DFT results

r2SCAN predicts that the (101) In5 Sr1 Y4 surface [P4/mmm] (film thickness 11.1 Å) has a calculated bandgap of 0.00 eV.
HSE06+D3 gives As3 Sb1 Se6 [Pmc2_1] a density of 5.338 g/cm3, a mean NN distance of 2.455 Å, a lattice parameter a of 3.753 Å, a cell parameter along the b axis of 11.12 Å, a c lattice constant of 12.22 Å and an average nearest-neighbor distance around Sb (CN = 3) of 2.708 Å.
HISS gives ordered Sr0.5Ca2.5Sn5 [Amm2] an electronic DOS in a window of about ±0.4 eV centered on the Fermi energy of 0.315 states/eV per atom and an enthalpy of mixing ΔH_mix from the Cmcm end members Sr3Sn5 and Ca3Sn5 of 9.738 meV per atom.
LDA gives Cs2 H6 Si1 [P-3m1] a directional harmonic mean hole mass ⟨1/mh*⟩⁻¹ of 1.171 m₀.